DFT results

- In2AuAgZr8 [C2/m], +1% biaxial strain in the (001) plane: DFT-r2SCAN first-shell Zr bond distance (max.) 3.195 Å, strain perpendicular to the (001) plane -1.118 %